Computed values

monoclinic P21/c Hf0.5Zr0.5O2 with 6.25% cation-site Pb doping and 3.12% of O sites vacant for charge compensation, stress-free, one quasi-random Hf15Zr15Pb2O62 cell; r²SCAN+rVV10; β angle: 98.5 °; V per cation: 34.73 Å³
monoclinic (P21/c) HfO2 with Sm on 18.8% of the cation sites and compensating vacancies on 4.69% of the O sites, stress-free, one quasi-random Hf26Sm6O61 cell; r²SCAN+rVV10; β angle: 98.3 °; V per cation: 35.75 Å³